DFT results

crystal; functional; shortest distance across [Å]; interface dipole [eV]
Sc4C3(110) [I-43d] with a ScPt3(110) [Pm-3m] overlayer; r2SCAN+rVV10; 1.99; 1.38
Ag2ZnSiS4(010) [Pc] with an Y2BiO2(001) [I4/mmm] overlayer; r2SCAN+rVV10; 2.84; 0.00
ZnSb2O6(100) [P42/mnm] with a Pd(111) [Fm-3m] overlayer; r2SCAN+rVV10; 2.01; -1.46
LiAlGe(110) [F-43m] with a WB(001) [I41/amd] overlayer; r2SCAN+rVV10; 2.13; 0.94
CaF2(111) [Fm-3m] with a Cr2AlC(0001) [P63/mmc] overlayer; r2SCAN+rVV10; 2.09; 1.78
YCuS2(101) [Pnma] with a ZrGe(001) [Pnma] overlayer; r2SCAN+rVV10; 2.27; -0.57
Rb2TeCl6(111) [Fm-3m] with a Sb2Te(0001) [P-3m1] overlayer; r2SCAN+rVV10; 3.69; 0.14
LaBO3(101) [Pnma] with a Zr2Ni(101) [I4/mcm] overlayer; r2SCAN+rVV10; 2.16; 1.72
ZrGeO4(001) [I41/a] with a Nb(110) [Im-3m] overlayer; r2SCAN+rVV10; 2.06; 0.39
SrZnO2(100) [Pnma] with a NiSi(111) [Pnma] overlayer; r2SCAN+rVV10; 1.59; 0.95
Imm2 Cu2GeTe3(101) on R3m InSe(0001); r2SCAN+rVV10; 2.42; 0.13
ZnO(11-20) [P63mc] with a HfH2(101) [I4/mmm] overlayer; r2SCAN+rVV10; 1.97; -0.86
Ge2Sb2Te5(0001) [P-3m1] with a Nb2AlC(0001) [P63/mmc] overlayer; r2SCAN+rVV10; 2.73; 0.45
SrCl2(111) [Fm-3m] with an AlB2(10-11) [P6/mmm] overlayer; r2SCAN+rVV10; 2.42; 0.54
InGaSb2(100) [P-4m2] [zincblende (110)] with a TaN(10-10) [P-6m2] overlayer; r2SCAN+rVV10; 2.00; 1.33
I4/mcm Nb5Ge3(110) on P42/nmc HfO2(100); r2SCAN+rVV10; 2.04; 0.89
Cmcm ZrSi2(010) on Pnma Sr3SiO(010); r2SCAN+rVV10; 1.69; 2.89
LaAlO3(10-14) [R-3c] with a ScRh3(110) [Pm-3m] overlayer; r2SCAN+rVV10; 1.99; 0.02
Ga2AsP(100) [P-4m2] [zincblende (110)] with a Ni3Se2(10-11) [R32] overlayer; r2SCAN+rVV10; 2.23; -0.21
Au2O3(110) [Fdd2] with a CdTe(110) [F-43m] overlayer; r2SCAN+rVV10; 1.83; -0.99
BaS3(100) [P-421m] with an Ir4Si5(001) [P21/m] overlayer; r2SCAN+rVV10; 2.25; 0.63
FeGa3(001) [P42/mnm] with a TaNi3(010) [Pmmn] overlayer; r2SCAN+rVV10; 2.29; -0.14
P42/mnm RuO2(110) on R-3m Ca2PI(10-14); r2SCAN+rVV10; 2.19; 2.82
LiTa3O8(110) [C2/c] with an Ag(110) [Fm-3m] overlayer; r2SCAN+rVV10; 2.33; -1.19